We ran optPBE-vdW on Ga3Au4Sb3 [#156] and found that its density of states within about 0.4 eV of the Fermi level is 0.366 states/eV per atom.
We ran r2SCAN on Ni5AlIn2 [Cmmm] and found that its volume is 13.1 Å³ per atom.
When Mo6Ta2Ti(11-20) surface [#162] (7.7 Å film) is calculated with HSE06, the calculated band gap is 0.00 eV.
We ran HSE06 on the (010) surface of LaInPo2 [Amm2] (8.9 Å film) and found that its calculated band gap is 1.11 eV.
When Al3Ga2PtSc3(10-10) surface [#189] (5.8 Å film) is calculated with r2SCAN, the work function is 3.69 eV.
We ran MS2 on the V_Nb^{0} defect (site 1 of 2) in α-niobium dioxide (48-atom cell, Nb-rich) (remark: doubtful: it includes the strain energy of another functional's geometry) and found that its formation energy is 3.32 eV.
When the Sc_Hf defect in AlNi2Hf2Sb [#43] (1 in 8) is calculated with HSE06 (remark: doubtful: it includes the strain energy of another functional's geometry), the substitution energy is 0.28 eV.
We ran r²SCAN+rVV10 on FeYF6 [#12] (remark: doubtful) and found that its lattice constant b is 7.844 Å.
We ran PBEsol on WZrMn2O8(010) surface [#65] (7.0 Å film) (remark: not the ground state) and found that its largest spin moment on one atom is 3.298 μB.
We ran HSE06 on NH4At(110) surface [#215] (15.4 Å film) and found that its calculated band gap is 3.17 eV.
When Zn3Cu2Ni [#123] is calculated with vdW-DF3-opt1, the density of states within about 0.2 eV of the Fermi level is 0.359 states/eV per atom.
We ran TPSS on IrPTe(001) surface [#198] (15.1 Å film) and found that its ionization potential is 4.91 eV.
When Ti2MoAl8Ni [P3m1] is calculated with r2SCAN, the density is 4.323 g/cm³, the mean distance to the nearest neighbour is 2.548 Å, the lattice constant a is 5.134 Å, the lattice constant c is 7.846 Å and the mean distance from Ti to its 16 nearest neighbours is 2.943 Å.
When the V_Se^{0} defect in Li2K2SeTe [#99] (48-atom cell) is calculated with HSE06, the mean outward shift of the defect site's first shell of neighbours is 0.119 Å and the largest shift of a host atom is 0.124 Å.
We ran rVV10 on NbPtS2Se2 [Pm] and found that its volume is 21.3 Å³ per atom.
We ran PBEsol on a neutral Li interstitial in CsNaPb2Br6 [R3] (30-atom cell) and found that its net spin moment of the cell is 1 μB and its largest spin moment on one atom is 0.346 μB.